Simulation summary

interstitially incorporated Zr in amorphous Ta$_{39}$Al$_{14}$N$_{47}$, largest interstitial voids as initial sites, relaxed, arithmetic mean over sites; r2SCAN (remark: not checked against measurements; a learned potential made the glass); solution energy (against bulk Zr) -0.46 eV
monoclinic HfO$_{2}$(-111), initially bare, with O replaced by 2 Br at 3.1 per nm², recoil ejection of HfBr from the surface, 27.44 eV recoil along the outward surface normal applied to HfBr as a unit, bridging ligands included, 4 Hf-O, 1 Hf-Br and 1 Br-Hf surface bonds, Hf 2.50 Å beneath the topmost atom, 1.31 nm² supercell, T = 0 K, single MD trajectory, fragment taken as the kicked atoms with any ligands carried along, less any that detached; r2SCAN molecular dynamics; rise of the departing fragment (at 101.82 fs) 3.54 Å; rise of the departing fragment (at 123.02 fs) 4.00 Å; rise of the departing fragment (at 148.61 fs) 4.52 Å; rise of the departing fragment (at 177.53 fs) 5.01 Å; rise of the departing fragment (at 210.26 fs) 5.54 Å; rise of the departing fragment (at 239.96 fs) 6.01 Å
transition state of the gas-phase abstraction Rh(MeCp)(chd) + O → Rh(cyclo[CH2CHCHCHCHCH])(MeCp) + OH, triplet path; chd: 1,3-cyclohexadiene; ωB97X-D3(BJ); C-H distance (breaking bond) 1.27 Å; C-H Mayer bond order (breaking bond) 0.60; O-H distance (forming bond) 1.28 Å; O-H Mayer bond order (forming bond) 0.39
Si(100)-(2×1), with one F on each dimer atom, one impact of a neutral 25 eV Ne atom, incident along the normal, on a line that passes 1.31 Å from Si 2.5 Å below the top and 0.63 Å from Si 3.9 Å below the top, slab at 0 K; r2SCAN molecular dynamics (remark: not checked against measurements; not converged with the k-mesh; one trajectory, not a mean); relaxed depth of the Ne that stays (below the host's highest atom, negative above it) 2.9 Å; distance from the Ne that stays to the nearest Si atom (after relaxing) 2.67 Å; number of the slab's bonds left broken (between the atoms that remain, after relaxing) 2; number of new bonds in the slab (between the atoms that remain, after relaxing) 0.00
cubic SrTiO3 (Pm-3m) with Ta on 6.25% of the Ti sites (1.0×10²¹ cm⁻³), periodic array of neutral dopants, at the undoped r2SCAN lattice, no spin-orbit coupling; TASK on r2SCAN geometries (remark: not checked against measurements; forms that distort the whole host were lower); dopant scattering potential for electrons (rms matrix element times cell volume, between states 0.80 Å⁻¹ apart and 0.09 eV from the band edge) 2 eV Å³
Co adsorbed on free-standing monolayer 1T-SnS$_{2}$; rev-vdW-DF2 (remark: the adatom has sunk in, nearly as a split interstitial; such values missed their lab check); transition level above valence band (+1/0) 0.73 eV; transition level below conduction band (+1/0) 0.75 eV; transition level relative to the vacuum level (+1/0) -6.21 eV
interstitial H near the interface of amorphous La2O3 on amorphous SiO2, 3.0 Å into the amorphous La2O3 from interface 2, bonded to 1 La + 1 O at charge +1, bonded to 3 La at charge -1; r2SCAN (remark: one site in one model; its depth differs with its charge; the same calculation in HSE06 missed its lab check); transition level above valence band of amorphous La2O3 (+1/-1) 2.42 eV
3C-SiC [F-43m], Mn on Si's site, 3C polytype, charge -1, spin 2, about Cs symmetry, nucleus: C with 3 Si at 1.83 to 1.86 Å and 1 Mn at 2.01 Å, 2.01 Å from the atom with the most spin; r2SCAN on HSE06 geometries; net spin on the atom (in its Voronoi cell) -0.018 electrons
the reaction IrCl3* → IrCl2* + Cl* on Si-terminated IrSi(011) (axes b < a < c) precovered with 19.1 Ir per nm², 1.57 nm² cell; harmonic transition-state theory on optB88-vdW//rev-vdW-DF2 (remark: the same calculation in rev-vdW-DF2 missed its lab check on clean surfaces' barriers; the surface itself rearranges; may be too fast, as any rise to the separated fragments isn't counted); log10 of the reaction probability per collision from the gas (300 °C) 0.0
diffusion of the pair of substitutional Cl and a vacancy on Ru sites along the coincidence interface of RuAl(110) with O-terminated α-quartz SiO2(0001), 10:6 lattice match, 0° rotation, strains of 1.1% and -1% in SiO$_{2}$; r2SCAN (remark: this method missed its lab check; an idealized interface; the host has moments that may be an artifact; not relaxed in its magnetic state; the interface was relaxed in a higher electronic state); segregation energy from the same defect in bulk RuAl (negative if bound) -7.40 eV
copper [Fm-3m], interstitial bromine diffusion, Br displaces a lattice Cu atom and takes its site en route, highest-energy transition state for three-dimensional diffusion, Br with 12 Cu nearest neighbors, host Cu off-lattice; r2SCAN; Bader charge of Br -0.45 e; Bader volume of Br 17.0 Å³
Hf$_{2}$Si$_{2}$O$_{5}$N$_{2}$ in non-crystalline form, reaction Si-O + HCl → Si-Cl + H-O of one molecule with one Si-O bond, product of attack on Si bonded to 2 O and 2 N at one representative 1.67 Å bond, displacing O bonded to 2 Si at 129° to that bond; r2SCAN+rVV10 (remark: a learned potential made the glass; other bonds change too); Bader charge of the attacked Si 3.06 e; Bader charge of the leaving O -1.48 e; Bader charge of the molecule's Cl -0.76 e; Bader charge of the transferred H 0.64 e